According to HSE06, the Ga–Mg complex (Ga(Si)–Mg(Si)) in 4H-SiC (P6₃mc) (4H polytype, charge 0, spin 3/2, on the hexagonal site of Si and the quasi-cubic site of Si, about Cs symmetry, nucleus: Si with 4 C at 1.85 to 1.88 Å, 5.02 Å from the atom with the most spin, mean of 2 alike) (remark: the isotropic part lacks core polarization) has a ²⁹Si isotropic hf coupling (A_xx + A_yy + A_zz)/3 of 9.94 MHz and a ²⁹Si anisotropic HFCC A_aniso (A∥ = A_iso + 2A_aniso) of -0.28 MHz.
At the r2SCAN on HSE06 geometries level, the S–Se complex (S(Si)–Se(Si)) in diamond cubic Si (Fd-3m) (charge +1, spin 1/2, about C3v symmetry, nucleus: Si with 3 Si at 2.33 to 2.35 Å and 1 Se at 2.41 Å, 4.77 Å from the atom with the most spin, mean of 3 alike) (remark: probably depends on the cell's size; sensitive to the k-mesh; the isotropic part lacks core polarization) shows a ²⁹Si isotropic hf coupling (A_xx + A_yy + A_zz)/3 of -15.2 MHz and a ²⁹Si anisotropic HFCC A_aniso (A∥ = A_iso + 2A_aniso) of -4.82 MHz.